* bare m-ZrO₂(1̄11) surface, surface O atom (bonded to 3 Zr, and to Zr of the adsorbate; 0.4 Å below the adsorbate-free surface's top heavy atom) beside intact adsorbed Zr(NEtMe)4, surface coverage 0.75 nm⁻²: PBEsol ΔSCF on r2SCAN+rVV10 geometries (remark: its lab check passed, but had no case like this) EB(O 1s) (adsorbate-free surface E_vac = 0, calibrated to one experimental line) 535.08 eV, O 1s CLS relative to the substrate component -0.26 eV
* amorphous In-Zn oxide (In:Zn = 2:1), Zn atom (neighbours O at 1.93, 2.04 and 2.11 Å; H at 1.70 Å; nearest metal Zn at 2.73 Å; 1.7 Å from the defect) at an O vacancy holding one H (charge +1; as H on metal; the missing O was bonded to 1 In and 2 Zn; nearest metals Zn at 1.9 Å, In at 1.9 Å, Zn at 2.4 Å, In at 3.4 Å and In at 3.5 Å): HSE06 on r2SCAN geometries (remark: such values missed their lab check; a learned potential made the glass) ⁶⁷Zn quadrupolar coupling constant C_Q 20.1 MHz, electric-field-gradient (EFG) asymmetry η 0.65
* bare (111)-oriented iridium surface, ordered monolayer of the phosphonic acid C11H25O4P (R-PO(OH)2 → RPO3H* + ½ H2, R = 11-hydroxyundecyl), 4.49 × 10¹⁴ molecules/cm², 2 per cell: r2SCAN+rVV10 on rev-vdW-DF2 geometries (remark: not checked against measurements) bare-substrate work function 5.64 eV
* elementary step CHNC* → CH* + CN* on RuAl(110) with mixed Al/Ru termination: rev-vdW-DF2 (remark: this method missed its lab check) activation barrier relative to the adsorbed reactant 0.36 eV
* unsupported monolayer h-BN, one impact of a neutral 25 eV H atom, θ = 0°, impact parameters 0.71 Å to the topmost B and 0.73 Å to the topmost N, T = 0 K, depth z positive into the slab from the highest host atom, z < 0 above it: r2SCAN molecular dynamics (remark: one trajectory, not a mean) projectile nearest-neighbour distance after 0.1 fs 2.85 angstrom, projectile nearest-neighbour distance after 1 fs 2.25 angstrom, projectile nearest-neighbour distance after 2 fs 1.66 angstrom, projectile nearest-neighbour distance after 2.9 fs 1.12 angstrom, projectile nearest-neighbour distance after 3.8 fs 0.79 angstrom, projectile nearest-neighbour distance after 3.9 fs 0.77 angstrom
* β-Si₃N₄, substitutional germanium on the silicon site neighboring an interstitial hydrogen atom, net spin moment: 1 μB for charge -2, 0 μB for charge -3, metastable defect configuration for charge -3: DFT (r2SCAN) (remark: it has rearranged away from the named sites; one charge is never the lowest (negative U); the pair isn't bound at some charges; one charge would lose its carrier to a band; such values missed their lab check) emission FWHM at 0 K for hole capture in charge state -3 0.59 eV
* bare (111)-oriented nickel surface, N atom (in C2H6N; bonded to 2 C, and to 2 Ni of the surface) of the adsorbed product of the step Ti(NMe2)4 → Ti(NMe2)3* + NMe2*, surface coverage 1.20 nm⁻²: PBEsol ΔSCF on r2SCAN+rVV10 geometries (remark: its lab check passed, but had no case like this; the product may have lower forms) N 1s core-level binding energy relative to EF (calibrated against one experimental peak) 398.33 eV
* Si₂Cl₆* → 2 SiCl₃* on Si-terminated tetragonal MoSi₂(112) with 4.8 I/nm² preadsorbed, slab cell with a surface area of 1.24 nm²: harmonic transition-state theory on RPBE//rev-vdW-DF2 (remark: the barrier may be too high, as the path starts above the reactants' lowest state; the surface itself rearranges; the layer rearranges into a higher form than its reference, and a lower one may exist; may be too fast, as any rise to the separated fragments isn't counted; the reactant is unbound in this method, so this means little) log₁₀ of the forward rate constant kf (s⁻¹) at 200 °C -44.4, log₁₀ of the forward rate constant kf (s⁻¹) at 300 °C -34.6, log₁₀ of the forward rate constant kf (s⁻¹) at 400 °C -27.7
* hydrogenated amorphous silicon carbide (SiC:H) with 42% H (modelled as Si40C44H60), reaction Si-C + HCl → Si-Cl + H-C of one molecule with one Si-C bond, at one 1.89 Å bond picked for a low product, with the attacked Si bonded to 4 C, and the leaving C to 1 H and 3 Si at angles of 84°, 113° and 116° to the bond: r2SCAN+rVV10 (remark: the glass is a bond-switching model) zero-point energy correction to the pre-reaction complex energy (relative to the free gas and the empty glass) 0.05 eV, ZPE of the transition state minus that of the free gas and the empty glass -0.03 eV, ZPE(products) − ZPE(free reactant molecule) − ZPE(empty glass) 0.16 eV
* silver substituted for silicon at the coincidence interface between silicon-terminated CoSi₂(111) and beta-Si₃N₄(0001), A = 0.49 nm² per solute, coincidence lattice of 4:1 surface meshes, azimuthal rotation 0°, Si₃N₄ strained by -1.2% and -1.2%: DFT (PBEsol) (remark: not checked against measurements; an idealized interface, with no sites tried inside the Si3N4; depends on the coverage, as the cell is narrow) lowest segregation energy, referenced to a substitutional site in bulk CoSi₂ (negative values favour segregation) -0.41 eV
* polar orthorhombic (Pca21) HfO2 with Er on 6.25% of the cation sites and compensating vacancies on 1.56% of the O sites, (001) film at -2% biaxial strain, one quasi-random Hf30Er2O63 cell, uniform polarization reversal with the polar and spacer layers swapping roles: DFT (PBEsol) (remark: the same calculation in r2SCAN+rVV10 missed its lab check; real films switch at far lower fields) theoretical intrinsic coercivity from the steepest slope of the polarization-reversal path, forward 13.9 MV/cm, ideal coercive field from the steepest point of the switching energy profile, backward 11.1 MV/cm
* amorphous SiO₂ with 4.1 OH/nm², band of the antisymmetric Si-O stretch of O bonded to two Si (one mode per cell) at the reacting site after the step O-H* + SiMe3(NEt2) → O-SiMe2(NEt2)* + CH4, 1.5 nm² per periodic cell: rev-vdW-DF2 (remark: not checked against measurements; one small patch, and a learned potential made the glass; the product may have lower forms) infrared intensity I⊥ (per cell, field perpendicular to the surface plane) 210 km/mol
* HfZrO₄ (Pc), substitutional carbon on the oxygen site neighboring substitutional scandium on the hafnium site, alloy with ordered site occupancies, energetically preferred defect structure taken separately for each charge: DFT (r2SCAN) (remark: the spin is unsure; not checked against measurements) lowest principal value of the elastic dipole tensor for q = +1, EF = E_VBM (positive = expansive) 0.2 eV, intermediate principal value of the elastic dipole tensor (positive = expansive) for charge state +1, Fermi level at the VBM 6.4 eV, largest elastic dipole eigenvalue at charge +1, Fermi energy at the valence-band maximum (positive if the lattice expands) 8.6 eV
* amorphous In-Ga-Zn oxide (In:Ga:Zn = 1:1:2), O atom (neighbours Ga at 1.83 Å (which has 4 O), Zn at 1.92 Å (4 O), Zn at 1.92 Å (4 O); 3.45 Å from the defect) at an O vacancy (charge +2; the missing O was bonded to 4 Zn; nearest metals Zn at 2.2 Å, Zn at 2.5 Å, Zn at 2.6 Å, Ga at 3.3 Å and Ga at 3.6 Å): LAK ΔSCF on r2SCAN geometries (remark: not checked against measurements; a learned potential made the glass; without the cell's charged background, about 0.2 eV higher per unit of positive charge) XPS chemical shift ΔEb of the O 1s level relative to its mean in the defect-free film 0.05 eV
* Ni₂Si (Pnma), Ru impurity, rich limits from the elemental reference phases or the onset of spontaneous vacancy formation, neglecting secondary compound phases: PBEsol on r2SCAN geometries (remark: the same calculation in r2SCAN missed its lab check) Ni-rich equilibrium activation enthalpy of diffusion via V_Ni, with its most stable site as the zero of energy 2.64 eV, equilibrium activation energy for diffusion by the Ni vacancy mechanism, relative to its most stable site (Si-rich limit) 1.70 eV
* 3C-SiC (F-43m), Ru on Si's site, net spin 1 μB at charge +1 and 0 μB at charge 0: hybrid DFT (HSE06) (remark: such barriers missed their lab check, and real ones can be far lower) ΔEb for electron capture, q = +1 (classical, from potential energy curves along the configuration coordinate) 1.53 eV, Marcus barrier for electron capture in charge state +1 1.56 eV, classical h⁺ capture barrier (CCD curve crossing, q_initial = 0) 0.38 eV, Marcus barrier for hole capture in charge state 0 0.35 eV
* P_Ge at a Ge dangling-bond site backed by three Ge atoms near the Ge(001)/HfO₂ interface, interface 2 (lower Ge(001) face in contact with HfO₂), 0.6 Å into the Ge: hybrid DFT (HSE06) (remark: one site in one model) total spin magnetisation in charge state 0 0.00 μ_B, shortest bond length of the P atom, to Ge, charge state 0 2.361 angstrom, intrinsic atomic orbital (IAO) partial charge of P in charge state 0 -0.17 e
* anatase TiO2 (I41/amd), Sc on Ti's site, net spin 1 μB at charge 0 and 0 μB at charge -1: HISS (remark: the same atoms are lower as another defect; the carrier changes its orbital on the way; the host also self-traps holes; such barriers missed their lab check, and real ones can be far lower) Marcus barrier for hole capture in charge state -1 0.01 eV
* Ru(0001) with no preadsorbed species, band of the C-H stretch of CH bonded to two C and Ru (the lower in wavenumber of 2 such; 2 modes per cell) at the reacting site after the step aniline → NHPh* + H* (aniline dissociates at a bond to H), 1.0 nm² per periodic cell: rev-vdW-DF2 (remark: not checked against measurements; the product may have lower forms) infrared intensity I⊥ (per cell, field perpendicular to the surface plane) 0.1 km/mol
* unmodified NiAl (110) surface, ordered monolayer of the phosphonic acid C4H11O3P (R-PO(OH)2 → RPO3* + H2, R = butyl), 3.46 × 10¹⁴ molecules/cm², 2 per cell: r2SCAN+rVV10 on rev-vdW-DF2 geometries (remark: not checked against measurements; the molecules pull a cation off the surface, and may etch it) reaction energy per molecule relative to the uncoated surface and gas-phase molecules (negative = favorable) -3.20 eV
* gaseous LaI2, name: lanthanum diiodide: binary-encounter-Bethe (BEB) theory on G0W0 levels//ωB97X-D3(BJ) (remark: not checked against measurements) k_ion (Maxwellian electrons, kBT = 2 eV) 2.7e-15 m³/s, k_ion (Maxwellian electrons, kBT = 3 eV) 1.3e-14 m³/s, k_ion (Maxwellian electrons, kBT = 5 eV) 5.6e-14 m³/s, k_ion (Maxwellian electrons, kBT = 10 eV) 2e-13 m³/s
* Zr (P63/mmc), Nb migration by the vacancy mechanism, on Zr's site, paired with a vacancy of Zr: RPBE on r2SCAN geometries (remark: the same calculation in r2SCAN missed its lab check on differences between solutes) Ea for diffusion, equilibrium cv 2.65 eV, Ea for diffusion at constant cv 0.59 eV
* sinoite (Si₂N₂O), substitutional boron on the silicon site neighboring the oxygen vacancy, ground-state configuration in each charge state: hybrid DFT (HSE06) (remark: it may have changed its form; not checked against measurements) E_form(ε_biax = -2%) − E_form(ε_biax = 0), (001) plane, q = -1, EF = EV -94 meV
* Cl-substituted OH/Si(111) (one OH atop each outermost Si, 7.8 OH per nm² replaced), 1.15 nm² slab cell: r2SCAN+rVV10 (remark: this method missed its lab check on level shifts) shift of the vacuum level from the unmodified surface, relative to the potential deep in the slab 1.47 eV
* GaN, substitutional manganese on the gallium site, charge +1, spin 3/2, about Cs symmetry, nucleus: Ga with 4 N at 1.93 to 2.00 Å, 3.16 Å from the atom with the most spin, mean of 2 alike: hybrid DFT (HSE06) (remark: the isotropic part lacks core polarization) gallium-69 contact hyperfine constant 13.7 MHz, ⁶⁹Ga anisotropic hyperfine parameter b (A∥ = a + 2b) 0.76 MHz
* Ga_Si near the SiO₂/Al₀.₂₅Ga₀.₇₅N polar-face interfaces, 5.8 Å into amorphous SiO₂ from interface 2 (N face, (0001̄), of Al₀.₂₅Ga₀.₇₅N), site bonded to 4 O: hybrid DFT (HSE06) (remark: one site in one model; this method missed its lab check) 17O isotropic hyperfine interaction at the main spin-bearing atom, charge state 0 -49.5 MHz
* amorphous As2Se3, reaction Se-Se + H2 → Se-H + H-Se of one molecule with one Se-Se bond, at one 2.37 Å bond picked as typical, with the attacked Se bonded to 1 Se and 1 As, and the leaving Se to 1 Se and 1 As at an angle of 101° to the bond: r2SCAN on r2SCAN+rVV10 geometries (remark: not checked against measurements; a learned potential made the glass) energy of the pre-reaction complex relative to the gas-phase molecule and the bare glass 0.16 eV
* monoclinic HfO2 (P21/c), In on Hf's site next to Ta on Hf's site, charge 0, atom: Ta with 7 O at 1.93 to 2.22 Å, part of the defect: DFT (r2SCAN) ground-state q_Bader(Ta) 2.93 e
* amorphous In-Ga-Zn oxide (In:Ga:Zn = 3:2:1), Ga atom (neighbours O at 1.81, 1.83, 1.84 and 1.90 Å; nearest metal Zn at 3.00 Å), defect-free, quenched sample 7: LAK ΔSCF on r2SCAN geometries (remark: not checked against measurements; a learned potential made the glass) XPS chemical shift ΔEb of the Ga 2p level relative to its mean in the defect-free film 0.21 eV
* wurtzite Zn₀.₆₇Mg₀.₃₃O(0001) thin-film capacitor with its top and bottom Ta(110) electrodes shorted together, 8 cation planes thick, ordered alloy with zigzag chains of the rarer cation, bcc Ta strained to fit the film, single domain, at the interface that the polarization points away from: r2SCAN+rVV10 (remark: not checked against measurements; an interface reacted) density of atomic contacts across the interface between film-side Mg and electrode-side Ta 11.0 per nm², minimum distance between Mg in the film and Ta in the electrode 2.89 angstrom, average contact length d_avg from magnesium in the film to tantalum in the electrode 3.22 angstrom
* one strontium atom on an unsupported 1H-MoSe₂ monolayer with two neighbouring columns of selenium removed: HSE06+rVV10 on r2SCAN+rVV10 geometries (remark: not checked against measurements; leaving the opening costs more) penetration barrier through the sheet from the landing site 0.42 eV
* Ti (P63/mmc), free-standing 0.46 nm thick (0001) film, 2 atomic layers: RPBE on rescaled r2SCAN geometries (remark: not checked against measurements) energy per atom relative to the bulk crystal at 0 K 0.791 eV/atom, effective surface energy γ_eff at 0 K (excess energy per nominal area) 1.66 J/m^2